Simulation summary

Q: What does r²SCAN give for Rb3KIn4Bi4H4 (space group R3m) (on the lattice of Rb3KIn4Sb4H4)?
A: The calculated lowest direct band-gap energy E_dir is 0.412 eV.

Q: What does HSE give for NiMoCl6 (space group R-3, #148)?
A: The calculated lowest direct band-gap energy E_dir is 1.382 eV, the Voigt–Reuss–Hill shear modulus is 24.70 GPa, the E_VRH is 59.17 GPa, the elastic constant C11 is 56.10 GPa, the elastic constant C12 is 9.67 GPa and the elastic constant C13 is 22.78 GPa.

Q: What does r²SCAN give for HfTiMo2O10 (space group P-1, #2)?
A: The calculated lowest direct band-gap energy E_dir is 2.712 eV.

Q: What does GGA-PBEsol give for Pb4Hg3S6Se (space group R3m, #160) (on the lattice of Cd4Hg3S6Se) (remark: doubtful: the gap is so narrow that the bands may be crossed or inverted)?
A: The calculated lowest direct band-gap energy E_dir is 0.559 eV.

Q: What does GGA-PBEsol give for Hf3ZrO8 (space group R-3m, #166) (at 5 GPa)?
A: The calculated lowest direct band-gap energy E_dir is 3.717 eV.

Q: What does mTASK give for Pb2SnTi3O9 (space group Cmmm)?
A: The calculated lowest direct band-gap energy E_dir is 2.161 eV.

Q: What does LDA give for C6H10N22O4 (space group P-1, #2)?
A: The calculated lowest direct band-gap energy E_dir is 2.654 eV.

Q: What does GW (G₀W₀@PBE) give for CaTiPb2O6 (space group P4mm, #99) (-0.75% biaxial strain in the (001) plane)?
A: The calculated lowest direct band-gap energy E_dir is 2.510 eV.

Task: estimate the LDA result for Hf2Sn3S4Se6 (space group P3m1, #156) (+1.5% biaxial strain in the (0001) plane, other dimensions held).
Answer: calculated lowest direct band-gap energy E_dir 0.898 eV

Q: What does QSGW give for PbPtO3 (space group Cmcm)?
A: The calculated lowest direct band-gap energy E_dir is 2.345 eV.

Task: estimate the r²SCAN result for In2Al4As5Sb (space group P3m1, #156) (on the lattice of In2Al4P5Sb).
Answer: calculated lowest direct band-gap energy E_dir 1.267 eV

Task: estimate the r2SCAN+SOC result for SiSn (space group F-43m).
Answer: calculated lowest direct band-gap energy E_dir 0.911 eV

Task: estimate the DD-RSH-CAM result for KNaBi2Ti4O12 (space group Amm2, #38).
Answer: calculated lowest direct band-gap energy E_dir 4.966 eV

Q: What does r²SCAN give for CaZrO3 (space group Amm2, #38) (on the lattice of PbZrO3)?
A: The calculated lowest direct band-gap energy E_dir is 4.603 eV.

Task: estimate the r2SCAN+D3(BJ) result for C6H8N2O3 (space group C2/c) (at 1.5 GPa).
Answer: calculated lowest direct band-gap energy E_dir 3.421 eV

Task: estimate the HSEsol result for Au3BrI2 (space group Imm2, #44).
Answer: calculated lowest direct band-gap energy E_dir 1.151 eV and directionally averaged hole effective mass (harmonic mean) 0.532 m_0

Q: What does HSE give for As2TeO6 (space group Aea2, #41)?
A: The calculated lowest direct band-gap energy E_dir is 1.945 eV and the median energy of optical transitions is 8.962 eV.

Task: estimate the TPSSh result for Mg6Te5Se (space group C2/m) (-1.2% uniaxial strain along [010]).
Answer: calculated lowest direct band-gap energy E_dir 1.350 eV

Task: estimate the PBE0 result for Ga7P6Sb (space group Cm, #8).
Answer: calculated lowest direct band-gap energy E_dir 2.360 eV

Q: What does LDA give for GeSn2Zn3O6 (space group P4mm, #99) (at 2 GPa)?
A: The calculated lowest direct band-gap energy E_dir is 1.845 eV.

Q: What does GGA-PBEsol give for KAg3ZnC6N6 (space group P312) (remark: doubtful: it relaxed to a cell whose proportions differ from the given one's by over 8%)?
A: The calculated lowest direct band-gap energy E_dir is 2.118 eV.

Task: estimate the GW (G₀W₀@HSE06) result for Cd3Be2Se4Te (space group Imm2, #44).
Answer: calculated lowest direct band-gap energy E_dir 1.981 eV

Task: estimate the GW (G₀W₀@r2SCAN) result for Pb2BiTaO6 (space group Pmm2, #25).
Answer: calculated lowest direct band-gap energy E_dir 1.996 eV

Task: estimate the HSEsol result for HfZrSiO6 (space group P3m1, #156).
Answer: calculated lowest direct band-gap energy E_dir 3.804 eV